## w-AlN, K_Al defect, charge state -2
GGA-PBEsol results
potassium–nitrogen distance for the 3 closest nitrogen neighbors: 2.32 Å
K–N bond-stretching force constant (3 nearest N neighbours): 7.0 eV/Å²
d(K–N) for the 4th nearest N atom: 2.39 Å
k_stretch(K–N) for the 4th nearest N: 5.9 eV/Å²